DFT results

We ran ωB97M-V/SMD//B3LYP-D4 on the second intermediate in the aqueous cleavage of the Si-N bond of Si(NH2)2(OH)-N(SiH3)2 (a cluster model of silicon nitride) by F⁻ with NH4⁺ (3 further explicit waters, etchant at 1 mol/L, its parts already together, associative path; at this point: adduct) and found that its Si-N WBO (bond to leaving group) is 0.67, its IAO net charge q(Si) of the central atom is 1.84 e, its leaving-nitrogen IAO charge is -1.35 e and its Wiberg bond index (WBI) for the new Si-F bond is 0.57.